formula; symmetry; method; theoretical E_gap [eV]
Co2ZnSn; I4/mmm; vdW-DF; 0.00